formula	space group	system	method	remark	result
AlMn2ScC	P4/mmm	magnetic ordering: ferromagnetic	MS2	doubtful: it includes the strain energy of another functional's geometry	formation energy -0.1 eV/atom
Pb2GeSiO8	P3m1	-	MACE-MPA-0 (machine-learned potential)	doubtful: it relaxed to a cell whose proportions differ from the given one's by over 8%	volume 24 Å³/atom